DFT results

Task: estimate the r²SCAN+U result for monoclinic barium erbium iron oxide BaErFe₄O₇ in #5.
Answer: heat of formation -2.25 eV/atom

Task: estimate the r2SCAN result for monoclinic Th₇B₂C₃ in #6.
Answer: heat of formation -0.35 eV/atom

Q: What does r²SCAN+rVV10 give for triclinic cesium rhodium niobium telluride Cs₂Rh₃Nb₃Te₁₂ in #1?
A: The heat of formation is -0.64 eV/atom.

Q: What does r²SCAN+U give for CuFeOF3 in C2/m?
A: The heat of formation is -1.97 eV/atom.